{"formula": "clean amorphous InGaZnO4", "case": "surface Zn atom (bonded to 3 O, and to O of the adsorbate; 1.6 Å below the adsorbate-free surface's top heavy atom) beside intact adsorbed iPrOH, adsorbate coverage of 0.86 per nm²", "xc": "HSE06 ΔSCF on r2SCAN+rVV10 geometries", "remark": "its lab check passed, but had no case like this; one small patch, and a learned potential made the glass; its calibration, in a metal, may not carry over", "Zn 2p3/2 BE (vs. E_vac of the adsorbate-free surface, one-point calibration to experiment) [eV]": 1027.60}
{"formula": "(0001)-oriented wurtzite-phase ZnO, surface-hydroxylated to 5.6 bridging OH groups/nm²", "case": "surface Zn atom (bonded to 3 O, and to Cl of the adsorbate; 1.4 Å below the adsorbate-free surface's top heavy atom; one of 3 alike) beside reacted BCl3 (split into BCl (on O) and 2 × Cl (on Zn)), adsorbate coverage of 0.92 per nm²", "xc": "r2SCAN ΔSCF on r2SCAN+rVV10 geometries", "remark": "its lab check passed, but had no case like this; the slab has an unscreened polarization field; the slab's own field lowers the top's lines by roughly 0.2 eV against the substrate's; its calibration, in a metal, may not carry over; other products may be lower", "Zn 2p3/2 BE (vs. E_vac of the adsorbate-free surface, one-point calibration to experiment) [eV]": 1024.52}